r2SCAN+SOC run on Ta2N (P-31m, No. 162), P substituting for N (site 2 of 2), site fraction 1/9 finished: average DOS within approximately ±0.4 eV of the Fermi level = 0.367 states/eV per atom
HSE run on Nb2C (Pnma) finished: average DOS within approximately ±0.4 eV of the Fermi level = 0.222 states/eV per atom
r²SCAN run on ScPt3Ga3 (R-3) finished: average DOS within approximately ±0.4 eV of the Fermi level = 0.267 states/eV per atom
OFR2 run on Sr2Pt3Sn (R-3m, No. 166), K substituting for Sr, site fraction 1/8 finished: average DOS within approximately ±0.4 eV of the Fermi level = 0.429 states/eV per atom
HSE run on SrCuAl2 (R-3m, No. 166), Zr substituting for Sr, site fraction 1/8 finished: average DOS within approximately ±0.4 eV of the Fermi level = 0.409 states/eV per atom
r2SCAN+SOC run on Ru4Ir (R-3m, No. 166) finished: average DOS within approximately ±0.4 eV of the Fermi level = 0.963 states/eV per atom
HSE run on CaMg8Rh4 (C2/m, No. 12), neutral Rh interstitial, 26-atom supercell finished: average DOS within approximately ±0.4 eV of the Fermi level = 0.340 states/eV per atom
HSEsol run on ZrRh8Sb2 (Immm, No. 71) finished: average DOS within approximately ±0.4 eV of the Fermi level = 0.516 states/eV per atom
r²SCAN run on CuAl6 (R-3, No. 148) finished: average DOS within approximately ±0.4 eV of the Fermi level = 0.380 states/eV per atom
GGA-PBEsol run on AuCuSn2 (P-1, No. 2), As substituting for Sn (site 3 of 3), site fraction 1/12 finished: average DOS within approximately ±0.4 eV of the Fermi level = 0.369 states/eV per atom
OFR2 run on In4AlN3P2 (R3m, No. 160) finished: average DOS within approximately ±0.4 eV of the Fermi level = 0.085 states/eV per atom
HSE run on Mg2ZrPt3 (P-3m1), neutral Mg vacancy (site 1 of 3), 36-atom cell finished: average DOS within approximately ±0.4 eV of the Fermi level = 0.413 states/eV per atom
r²SCAN run on CaLaSe2 (I41/amd, No. 141), neutral Ca vacancy, 32-atom supercell finished: average DOS within approximately ±0.4 eV of the Fermi level = 0.381 states/eV per atom
r2SCAN+rVV10 run on TiCuAl (Amm2, No. 38), Li substituting for Cu (site 2 of 3), site fraction 1/12 finished: average DOS within approximately ±0.4 eV of the Fermi level = 0.514 states/eV per atom, electron spin polarization in an energy window around E_F = -1.61 %, total magnetization of the cell = 15.88 μ_B, maximum local spin moment = 1.199 μ_B
r2SCAN+D3(BJ)-ATM run on ScHf3Zr2 (P-62m, No. 189) finished: average DOS within approximately ±0.4 eV of the Fermi level = 0.780 states/eV per atom
r2SCAN+rVV10 run on ScRh2NiB (P4/mmm, No. 123) finished: average DOS within approximately ±0.4 eV of the Fermi level = 0.148 states/eV per atom
SOGGA11 run on Ba2Al (I4/mmm, No. 139), Pb substituting for Al, site fraction 1/9 (remark: doubtful: it relaxed to a cell whose proportions differ from the given one's by over 8%) finished: average DOS within approximately ±0.4 eV of the Fermi level = 0.982 states/eV per atom
HSE run on Nb4WCr3N4 (Amm2), neutral Cr vacancy (14-fold site), 24-atom cell finished: average DOS within approximately ±0.4 eV of the Fermi level = 0.314 states/eV per atom
r2SCAN+D3(BJ)-ATM run on Mg14YSn (Amm2, No. 38) finished: average DOS within approximately ±0.4 eV of the Fermi level = 0.438 states/eV per atom
r²SCAN run on ordered Si3.5Ge1.5C2 (P1, No. 1), neutral Si vacancy (site 6 of 7), 28-atom supercell (remark: doubtful: the cell, or its vacuum, may be too small for this result) finished: average DOS within approximately ±0.4 eV of the Fermi level = 0.180 states/eV per atom
vdW-DF3-opt1 run on WZnAl2 (I-4m2, No. 119), Ta substituting for W, site fraction 1/9 finished: average DOS within approximately ±0.4 eV of the Fermi level = 0.226 states/eV per atom
r2SCAN+rVV10 run on Ta2RuPt (I4/mmm, No. 139), Mo substituting for Ru, site fraction 1/8 finished: average DOS within approximately ±0.4 eV of the Fermi level = 0.721 states/eV per atom
rMS-RPBEl run on TiPt3Se8 (P-3m1, No. 164), neutral Ti on the Pt site (site 1 of 2), 36-atom supercell (remark: doubtful: the average over energy may be far from the value at the Fermi level itself, and can even change the other way) finished: average DOS within approximately ±0.4 eV of the Fermi level = 0.293 states/eV per atom
r²SCAN run on MgPtAl (Pnma, No. 62), neutral Pt vacancy, 24-atom supercell finished: average DOS within approximately ±0.4 eV of the Fermi level = 0.330 states/eV per atom
HISS run on PtNi2Al3 (Pmmm, No. 47), Si substituting for Al (next to 6 Al, 6 Ni and 2 Pt), site fraction 1/12 finished: average DOS within approximately ±0.4 eV of the Fermi level = 0.266 states/eV per atom
BEEF-vdW run on C15 NbCo2 (Fd-3m, No. 227) finished: average DOS within approximately ±0.4 eV of the Fermi level = 1.618 states/eV per atom
GGA-PBEsol run on Th3P4-type La3Te4, Cl substituting for Te, site fraction 1/16 finished: average DOS within approximately ±0.4 eV of the Fermi level = 0.725 states/eV per atom
GGA-PBEsol run on La4SnSe3 (I4/mmm) finished: average DOS within approximately ±0.4 eV of the Fermi level = 0.500 states/eV per atom
r²SCAN run on Sc6Se2S3 (C2/m, No. 12), Cl substituting for S (site 2 of 2), site fraction 1/9 finished: average DOS within approximately ±0.4 eV of the Fermi level = 0.563 states/eV per atom
optB88-vdW run on ordered Hf0.5Ti0.5Te2 (P2/m, No. 10), Ta substituting for Hf, site fraction 1/4 finished: average DOS within approximately ±0.4 eV of the Fermi level = 0.525 states/eV per atom
HSE run on Mg4PdZn2 (R-3m, No. 166) finished: average DOS within approximately ±0.4 eV of the Fermi level = 0.285 states/eV per atom
mTASK run on WSeTe, Ga substituting for W in a sheet, doped with 25% gallium finished: average DOS within approximately ±0.4 eV of the Fermi level = 0.256 states/eV per atom